## V_O+H complex in a-InYO with In:Y = 5:1, electron chemical potential at the CBM, 6 sampled sites that can bind excess electrons
r2SCAN meta-GGA results
remark: a learned potential made the glass; not checked against measurements
site fraction with stable q = +1: 100 %